First-principles data

PBEsol predicts that monoclinic Al2 Sn2 Ti1 W1 (Cc, monoclinic) has a density of 7.413 g/cm³, a mean distance to the nearest neighbour of 2.699 Å, a lattice constant a of 9.219 Å, a lattice constant b of 5.509 Å, a lattice constant c of 10.26 Å and a β of the conventional cell of 115.9 °.
PBE+D3(BJ) gives a two-dimensional structure of orthorhombic antimony(III) selenide (Sb$_{2}$Se$_{3}$) (Pnma, orthorhombic) (1 layer) a cleavage energy of 0.55 J/m².
HSEsol gives ScAl5N6 (C2/m) a computed widest gap near the Fermi level of 3.883 eV and a computed gap between filled and empty levels of 3.883 eV.
PBEsol gives a (010)-oriented surface of monoclinic Ag2 La1 Na1 Zn2 (Cm, monoclinic) (7.0 Å film) a mean distance to the nearest neighbour of 2.731 Å, a distance between the film's outermost nuclei of 4.816 Å and a shortest distance between two atoms of 2.505 Å.
PBE predicts that cubic manganese monosulfide (MnS) (Fm$\bar{3}$m, cubic) has a density of states within about 0.4 eV of the Fermi level of 0.445 states/eV per atom, a spin polarisation near the Fermi level of -0.70 % and a largest spin moment on one atom of 4.444 μB. As measured, MnS (α, Fm-3m) has an ordered moment of 5 μB (for Mn, 4.2 K).
HSE06@PBE predicts that a (110)-oriented surface of orthorhombic S1 Se1 Sn1 (Imma, orthorhombic) (5.4 Å film) has an ionization potential of 6.37 eV.
PBE predicts that a thin film exposing the (100) face of zirconium oxide (ZrO$_{2}$) (about 10 Å thick) has a computed band gap of 3.60 eV.
PBEsol predicts that a (11$\bar{2}$0)-oriented surface of trigonal Al1 In1 N3 Sc1 (P3m1, trigonal) (9.4 Å film) has a computed band gap of 0.38 eV.